Relaxed structures from a DFT study of Zn at the coincidence interface of Cu(111) with C-terminated 3C-SiC(-1-1-1)

They can include metastable forms and reference structures, such as a clean host or a free molecule. Learned potentials proposed many of the starting structures, and made any amorphous part.

A slab (C36Cu90Si36Zn, net moment 8.8 μB), relaxed in r2SCAN with the first 31 atoms held:
163
Lattice="8.8487 2.1895 0 -6.3205 6.5684 0 0 0 35.66" pbc="T T F"
C 0.001 0 13.914
C 5.888 1.47 13.917
C -2.095 2.189 13.915
C 0.859 2.925 13.917
C 3.794 3.649 13.915
C -1.263 5.109 13.92
C 1.683 5.848 13.915
C 4.634 6.553 13.917
C -3.376 7.29 13.915
Si -0.4 1.71 14.564
Si 2.542 2.425 14.586
Si 5.479 3.177 14.586
Si -2.523 3.885 14.578
Si 0.427 4.629 14.578
Si 3.36 5.345 14.586
Si -4.638 6.062 14.564
Si -1.692 6.812 14.578
Si 1.25 7.555 14.564
Cu 0.001 0 16.609
Cu 1.297 2.202 16.744
Cu 6.296 2.211 16.744
Cu 3.789 6.535 16.744
Cu -1.202 2.198 16.786
Cu 3.759 2.184 16.779
Cu 2.542 4.412 16.779
Cu 5.08 4.352 16.779
Cu -3.814 6.511 16.786
Cu 1.227 6.617 16.786
Cu -2.509 4.326 16.877
Cu 0.038 4.421 16.877
Cu -1.317 6.58 16.877
C 2.951 0.729 6.501
C -2.106 2.188 6.501
C 0.844 2.919 6.501
C 3.794 3.648 6.501
C -4.212 4.378 6.501
C -1.263 5.108 6.502
C 1.687 5.838 6.501
C -6.319 6.568 6.5
C -0.42 8.027 6.501
Si -0.42 1.702 6.936
Si 2.529 2.433 6.937
Si 5.479 3.161 6.937
Si -2.527 3.891 6.937
Si 0.423 4.622 6.937
Si 3.373 5.351 6.937
Si -4.634 6.081 6.936
Si -1.685 6.811 6.937
Si 1.265 7.541 6.936
C -0.42 1.703 8.88
C 2.529 2.433 8.881
C 5.478 3.161 8.881
C -2.526 3.891 8.881
C 0.423 4.623 8.881
C 3.374 5.352 8.881
C -4.633 6.081 8.88
C -1.685 6.811 8.881
C 1.265 7.541 8.88
Si 1.265 1.216 9.495
Si 4.213 1.945 9.497
Si 7.165 2.676 9.495
Si -0.84 3.406 9.498
Si 2.109 4.137 9.497
Si 5.059 4.864 9.497
Si -2.949 5.593 9.498
Si 0 6.326 9.498
Si 2.951 7.055 9.495
C 1.266 1.216 11.391
C 4.211 1.945 11.393
C 7.165 2.676 11.391
C -0.837 3.407 11.393
C 2.11 4.139 11.393
C 5.06 4.862 11.393
C -2.949 5.591 11.393
C -0.001 6.328 11.393
C 2.951 7.055 11.391
Si 0.001 0 12.016
Si 5.897 1.464 12.023
Si -2.1 2.19 12.023
Si 0.85 2.92 12.023
Si 3.794 3.649 12.024
Si -1.263 5.109 12.028
Si 1.684 5.843 12.023
Si 4.634 6.563 12.023
Si -3.372 7.293 12.023
Cu 0.018 1.45 18.832
Cu -5.07 5.826 18.832
Cu 1.263 8.045 18.832
Cu 2.539 1.445 18.87
Cu 5.059 1.478 18.889
Cu -1.249 3.644 18.9
Cu 1.283 3.635 18.888
Cu 3.793 3.647 18.888
Cu 6.327 3.661 18.87
Cu -2.536 5.826 18.899
Cu -0.003 5.849 18.9
Cu 2.514 5.835 18.87
Cu 5.038 5.828 18.889
Cu 1.263 0.72 20.916
Cu -2.531 2.917 20.943
Cu 0.01 2.906 20.936
Cu 2.536 2.906 20.945
Cu 5.06 2.925 20.946
Cu 7.59 2.918 20.917
Cu -3.805 5.102 20.937
Cu 1.265 5.101 20.945
Cu 3.782 5.102 20.944
Cu -2.525 7.294 20.945
Cu 0.003 7.305 20.939
Cu 2.522 7.298 20.916
Cu -1.264 5.104 20.952
Cu -1.266 2.179 22.993
Cu 1.263 2.173 22.998
Cu 3.794 2.178 23.006
Cu 6.322 2.184 22.998
Cu -2.536 4.37 22.999
Cu -0.005 4.366 22.999
Cu 2.522 4.364 23.005
Cu 5.051 4.372 23.005
Cu -3.798 6.558 22.997
Cu -1.264 6.561 23.001
Cu 1.261 6.56 22.995
Cu 3.781 6.558 22.997
Cu 2.525 8.747 22.991
Cu -0.006 1.448 25.062
Cu 2.523 1.448 25.066
Cu 5.054 1.449 25.067
Cu -1.272 3.638 25.064
Cu 1.254 3.636 25.062
Cu 3.786 3.638 25.067
Cu 6.317 3.641 25.06
Cu -5.063 5.826 25.062
Cu -2.534 5.828 25.062
Cu -0.005 5.826 25.064
Cu 2.519 5.827 25.063
Cu 5.048 5.831 25.063
Cu 1.26 8.018 25.062
Cu 1.255 0.712 27.119
Cu -2.54 2.902 27.12
Cu -0.01 2.901 27.121
Cu 2.518 2.902 27.12
Cu 5.047 2.902 27.119
Cu 7.574 2.903 27.12
Cu -3.799 5.094 27.122
Cu -1.274 5.092 27.121
Cu 1.254 5.089 27.122
Cu 3.783 5.094 27.119
Cu -2.535 7.283 27.121
Cu -0.006 7.28 27.121
Cu 2.519 7.281 27.12
Cu -1.276 2.171 29.161
Cu 1.244 2.17 29.167
Cu 6.318 2.169 29.166
Cu -2.536 4.36 29.162
Cu -0.01 4.358 29.163
Cu 2.515 4.367 29.167
Cu 5.05 4.368 29.166
Cu -3.805 6.543 29.167
Cu -1.267 6.541 29.168
Cu 1.257 6.548 29.163
Cu 3.783 6.551 29.162
Cu 2.517 8.737 29.161
Zn 3.781 2.169 29.307

A slab (C36Cu90Si36Zn, net moment 6 μB), relaxed in r2SCAN with the first 31 atoms held:
163
Lattice="8.8487 2.1895 0 -6.3205 6.5684 0 0 0 35.66" pbc="T T F"
C 0.001 0 13.914
C 5.888 1.47 13.917
C -2.095 2.189 13.915
C 0.859 2.925 13.917
C 3.794 3.649 13.915
C -1.263 5.109 13.92
C 1.683 5.848 13.915
C 4.634 6.553 13.917
C -3.376 7.29 13.915
Si -0.4 1.71 14.564
Si 2.542 2.425 14.586
Si 5.479 3.177 14.586
Si -2.523 3.885 14.578
Si 0.427 4.629 14.578
Si 3.36 5.345 14.586
Si -4.638 6.062 14.564
Si -1.692 6.812 14.578
Si 1.25 7.555 14.564
Cu 0.001 0 16.609
Cu 1.297 2.202 16.744
Cu 6.296 2.211 16.744
Cu 3.789 6.535 16.744
Cu -1.202 2.198 16.786
Cu 3.759 2.184 16.779
Cu 2.542 4.412 16.779
Cu 5.08 4.352 16.779
Cu -3.814 6.511 16.786
Cu 1.227 6.617 16.786
Cu -2.509 4.326 16.877
Cu 0.038 4.421 16.877
Cu -1.317 6.58 16.877
Zn 4.215 1.947 5.059
C 2.988 0.767 6.347
C 5.85 1.474 6.346
C 3.806 3.599 6.346
C 0.001 0.001 6.488
C 0.852 2.918 6.542
C -4.212 4.38 6.488
C 6.736 4.374 6.542
C -1.265 5.118 6.542
C 1.687 5.839 6.488
Si -0.419 1.7 6.944
Si -2.531 3.894 6.946
Si 0.425 4.627 6.946
Si 3.387 5.296 6.855
Si -4.592 6.123 6.855
Si 1.209 7.559 6.855
Si 2.546 2.429 6.984
Si 5.465 3.15 6.984
Si -1.689 6.83 6.985
C 3.376 5.344 8.84
C -4.627 6.089 8.839
C 1.256 7.545 8.839
C -0.42 1.702 8.892
C 2.53 2.434 8.901
C 5.477 3.161 8.901
C -2.528 3.893 8.893
C 0.424 4.626 8.893
C -1.686 6.813 8.902
Si 2.951 7.056 9.432
Si 1.271 1.211 9.484
Si 4.213 1.946 9.509
Si 7.162 2.669 9.484
Si -0.84 3.407 9.493
Si 2.116 4.14 9.486
Si 5.051 4.863 9.486
Si -2.954 5.6 9.487
Si 0.002 6.335 9.487
C 1.266 1.213 11.394
C 4.211 1.946 11.409
C 7.167 2.674 11.394
C -0.837 3.407 11.398
C 2.111 4.143 11.396
C 5.057 4.865 11.396
C -2.953 5.591 11.396
C 0.001 6.331 11.396
C 2.95 7.055 11.367
Si 5.898 1.464 12.015
Si -2.101 2.189 12.01
Si 0.852 2.92 12.01
Si 3.793 3.651 12.016
Si -1.263 5.111 12.016
Si 1.687 5.847 12.007
Si 4.629 6.565 12.007
Si -3.373 7.292 12.015
Si 2.531 8.753 11.998
Cu 0.017 1.45 18.831
Cu -5.069 5.825 18.83
Cu 1.264 8.044 18.831
Cu 2.538 1.445 18.869
Cu 5.059 1.478 18.889
Cu -1.25 3.643 18.9
Cu 1.282 3.635 18.891
Cu 3.793 3.646 18.887
Cu 6.326 3.661 18.87
Cu -2.536 5.825 18.901
Cu -0.003 5.848 18.901
Cu 2.516 5.834 18.869
Cu 5.039 5.827 18.889
Cu 1.261 0.715 20.913
Cu -2.533 2.915 20.944
Cu 0.007 2.902 20.937
Cu 2.534 2.901 20.944
Cu 5.057 2.922 20.945
Cu 7.587 2.916 20.915
Cu -3.806 5.1 20.935
Cu 1.263 5.097 20.944
Cu 3.78 5.099 20.942
Cu -2.526 7.292 20.944
Cu 0.002 7.303 20.937
Cu 2.521 7.295 20.914
Cu -1.265 5.101 20.953
Cu -1.269 2.177 22.996
Cu 1.262 2.169 22.997
Cu 3.792 2.178 23.011
Cu 6.317 2.183 22.997
Cu -2.538 4.371 23.001
Cu -0.004 4.363 23.001
Cu 2.521 4.36 23.003
Cu 5.047 4.372 23.005
Cu -3.799 6.559 22.995
Cu -1.265 6.561 23.001
Cu 1.26 6.557 22.992
Cu 3.78 6.558 22.992
Cu 2.521 8.746 22.987
Cu -0.01 1.442 25.059
Cu 2.524 1.446 25.074
Cu 5.05 1.447 25.074
Cu -1.274 3.635 25.061
Cu 1.259 3.627 25.062
Cu 3.784 3.633 25.075
Cu 6.305 3.634 25.061
Cu -5.066 5.828 25.055
Cu -2.535 5.834 25.062
Cu -0.005 5.823 25.061
Cu 2.521 5.822 25.055
Cu 5.045 5.83 25.061
Cu 1.254 8.013 25.054
Cu 1.26 0.713 27.117
Cu -2.54 2.896 27.11
Cu -0.011 2.9 27.11
Cu 7.569 2.9 27.105
Cu -3.8 5.093 27.106
Cu -1.278 5.088 27.111
Cu 1.254 5.082 27.107
Cu 3.782 5.081 27.117
Cu -0.017 7.279 27.119
Cu 2.517 7.277 27.104
Cu 2.536 2.887 27.156
Cu 5.026 2.888 27.154
Cu -2.536 7.302 27.157
Cu 1.228 2.166 29.13
Cu 6.334 2.164 29.128
Cu 2.506 4.379 29.13
Cu 5.056 4.378 29.131
Cu -3.817 6.527 29.129
Cu -1.26 6.523 29.133
Cu -1.286 2.167 29.157
Cu -0.007 4.348 29.16
Cu -2.536 4.365 29.159
Cu 3.778 6.542 29.156
Cu 1.251 6.55 29.157
Cu 2.523 8.735 29.155

A slab (C36Cu90Si36Zn, net moment 8.8 μB), relaxed in r2SCAN with the first 31 atoms held:
163
Lattice="8.8487 2.1895 0 -6.3205 6.5684 0 0 0 35.66" pbc="T T F"
C 0.001 0 13.914
C 5.888 1.47 13.917
C -2.095 2.189 13.915
C 0.859 2.925 13.917
C 3.794 3.649 13.915
C -1.263 5.109 13.92
C 1.683 5.848 13.915
C 4.634 6.553 13.917
C -3.376 7.29 13.915
Si -0.4 1.71 14.564
Si 2.542 2.425 14.586
Si 5.479 3.177 14.586
Si -2.523 3.885 14.578
Si 0.427 4.629 14.578
Si 3.36 5.345 14.586
Si -4.638 6.062 14.564
Si -1.692 6.812 14.578
Si 1.25 7.555 14.564
Cu 0.001 0 16.609
Cu 1.297 2.202 16.744
Cu 6.296 2.211 16.744
Cu 3.789 6.535 16.744
Cu -1.202 2.198 16.786
Cu 3.759 2.184 16.779
Cu 2.542 4.412 16.779
Cu 5.08 4.352 16.779
Cu -3.814 6.511 16.786
Cu 1.227 6.617 16.786
Cu -2.509 4.326 16.877
Cu 0.038 4.421 16.877
Cu -1.317 6.58 16.877
C 2.951 0.73 6.501
C -2.106 2.189 6.501
C 0.844 2.919 6.501
C 3.794 3.648 6.501
C -4.212 4.378 6.501
C -1.263 5.108 6.502
C 1.687 5.838 6.501
C -6.319 6.568 6.501
C -0.42 8.027 6.501
Si -0.42 1.703 6.937
Si 2.529 2.433 6.937
Si 5.479 3.162 6.937
Si -2.527 3.891 6.938
Si 0.423 4.622 6.938
Si 3.373 5.351 6.937
Si -4.634 6.081 6.937
Si -1.685 6.811 6.938
Si 1.265 7.541 6.937
C -0.42 1.703 8.88
C 2.529 2.433 8.881
C 5.478 3.161 8.881
C -2.526 3.891 8.882
C 0.423 4.623 8.882
C 3.373 5.352 8.881
C -4.633 6.082 8.88
C -1.685 6.811 8.882
C 1.265 7.541 8.88
Si 1.265 1.216 9.495
Si 4.213 1.946 9.497
Si 7.165 2.676 9.495
Si -0.84 3.406 9.498
Si 2.109 4.137 9.497
Si 5.059 4.864 9.497
Si -2.949 5.593 9.498
Si 0 6.326 9.498
Si 2.951 7.055 9.495
C 1.266 1.216 11.391
C 4.211 1.945 11.393
C 7.165 2.676 11.391
C -0.837 3.407 11.393
C 2.11 4.139 11.393
C 5.061 4.863 11.393
C -2.949 5.591 11.393
C -0.001 6.328 11.393
C 2.951 7.055 11.391
Si 0.001 0 12.016
Si 5.897 1.464 12.023
Si -2.1 2.19 12.023
Si 0.85 2.92 12.023
Si 3.794 3.649 12.024
Si -1.263 5.109 12.028
Si 1.684 5.843 12.023
Si 4.634 6.563 12.023
Si -3.372 7.293 12.023
Cu 0.017 1.451 18.832
Cu -5.071 5.827 18.832
Cu 1.262 8.046 18.833
Cu 2.539 1.445 18.87
Cu 5.059 1.479 18.89
Cu -1.25 3.645 18.9
Cu 1.283 3.635 18.889
Cu 3.793 3.647 18.888
Cu 6.326 3.662 18.87
Cu -2.536 5.826 18.9
Cu -0.003 5.85 18.901
Cu 2.514 5.835 18.87
Cu 5.038 5.829 18.888
Cu 1.262 0.72 20.916
Cu -2.532 2.919 20.944
Cu 0.008 2.907 20.936
Cu 2.536 2.906 20.945
Cu 5.06 2.925 20.947
Cu 7.588 2.919 20.918
Cu -3.806 5.103 20.935
Cu 1.264 5.101 20.945
Cu 3.782 5.103 20.943
Cu -2.526 7.295 20.946
Cu 0.003 7.305 20.941
Cu 2.521 7.298 20.916
Cu -1.264 5.105 20.953
Cu -1.267 2.18 22.995
Cu 1.262 2.174 22.997
Cu 3.794 2.18 23.007
Cu 6.321 2.185 23
Cu -2.539 4.375 22.999
Cu -0.005 4.367 23.001
Cu 2.524 4.365 23.003
Cu 5.051 4.375 23.005
Cu -3.8 6.56 22.997
Cu -1.266 6.562 23.004
Cu 1.26 6.559 22.997
Cu 3.78 6.56 22.996
Cu 2.523 8.745 22.99
Cu -0.007 1.44 25.057
Cu 2.525 1.449 25.068
Cu 5.053 1.451 25.071
Cu -1.281 3.644 25.058
Cu 1.263 3.641 25.059
Cu 3.788 3.641 25.069
Cu 6.313 3.64 25.067
Cu -5.064 5.827 25.064
Cu -2.538 5.833 25.067
Cu -0.007 5.83 25.068
Cu 2.521 5.829 25.065
Cu 5.045 5.833 25.065
Cu 1.257 8.016 25.066
Cu 1.262 0.705 27.127
Cu -2.553 2.904 27.128
Zn -0.012 2.904 27.132
Cu 2.53 2.906 27.129
Cu 5.047 2.904 27.128
Cu 7.568 2.895 27.127
Cu -3.801 5.093 27.126
Cu -1.281 5.104 27.13
Cu 1.259 5.106 27.129
Cu 3.779 5.097 27.126
Cu -2.536 7.286 27.13
Cu -0.01 7.283 27.13
Cu 2.52 7.286 27.125
Cu -1.282 2.17 29.194
Cu 1.258 2.17 29.194
Cu 3.782 2.172 29.174
Cu 6.307 2.171 29.174
Cu -2.538 4.361 29.174
Cu -0.011 4.368 29.196
Cu 2.515 4.364 29.173
Cu 5.04 4.361 29.171
Cu -3.799 6.55 29.171
Cu -1.274 6.554 29.175
Cu 1.255 6.556 29.173
Cu 3.782 6.553 29.167
Cu 2.518 8.744 29.172
